Computed values

pristine surface of amorphous InGaZnO4, surface Zn atom (bonded to 3 O, and to N of the adsorbate; 1.1 Å below the adsorbate-free surface's top heavy atom) beside reacted ZrCp(NMe2)3 (split into C9H17N2Zr (on O and Zn) and C2H6N (on Ga)), surface concentration Γ = 0.86 nm⁻²; r²SCAN ΔSCF on r²SCAN+rVV10 geometries (remark: its lab check passed, but had no case like this; one small patch, and a learned potential made the glass; its calibration, in a metal, may not carry over; other products may be lower); Zn 2p3/2 XPS binding energy referred to the vacuum level of the surface before adsorption and calibrated to a single measured peak: 1027.49 eV